wurtzite GaN with Fe on 8.33% of the cation sites, stress-free, one quasi-random Ga44Fe4N48 cell by r2SCAN+rVV10 => mean dimensionless internal parameter, u 0.3768